DFT results

r2SCAN run on one oxygen atom introduced into the amorphous Ti47N33O20 structure, no ZPVE, mean of per-cell values (remark: not checked against measurements; the glass itself settled at a site, which makes this unsure; a cell of the glass isn't fully settled; the settled glass's own saddles weren't calculated, which makes the barrier unsure; a most stable site has a host atom moved to another place, and a lower one may have been missed; one hop may have a higher saddle; an unconverged hop may be higher; exchange with the host's own atoms wasn't searched, and may be easier; for H in metallic glasses such barriers are mostly above the measured ones; a learned potential made the glass) finished: activation energy for diffusion = 2.77 eV
harmonic transition-state theory on RPBE//rev-vdW-DF2 run on the reaction cyclo[CCCHCHCHCH]* → CHCHCHCCCH* on Si-terminated hexagonal MoSi2(10-11) finished: common logarithm of the rate constant of the back reaction in s⁻¹ at 300 °C = 3.6
rev-vdW-DF2 run on Rh(acac)(CO)2 adsorbed on Rh(111) precovered with 3.8 CO per nm², 1.57 nm² cell, acac: acetylacetonate finished: total net Bader charge summed over the adsorbate atoms = -0.14 e, ΔΦ (after minus before adsorption) = -0.67 eV, highest adsorbate normal-mode frequency (harmonic approximation) = 3066 cm-1
DD-r2SCAN run on 4H-SiC (P63mc), Cl on C's site next to interstitial N, in its lowest form at each charge (remark: not checked against measurements) finished: relaxation volume ΔV_rel of the -1 charge state, Fermi energy at the valence band edge = 17.6 Å^3, relaxation volume of the defect with charge -1, electron chemical potential at the CBM = 17.1 Å^3, sensitivity of the defect formation energy to biaxial tensile strain in the (001) plane, charge state -1, electron chemical potential at the VBM = -563 meV/%, lowest slope of formation energy vs. tensile strain among defect orientations, uniaxial stress along [100], charge -1, Fermi level at the valence band maximum = -334 meV/%, maximum strain derivative of the defect formation energy over orientations, uniaxial tension along [100], charge state -1, Fermi level at the VBM = -4 meV/%